- Sc5SeS5 (P-1): PET-OMat-S (machine-learned potential) E_form -1.9 eV per atom
- InAl5As6 (C2), (100) slab, 18.3 Å slab: PET-OMAD-S (machine-learned potential) E_surf 0.8 J/m²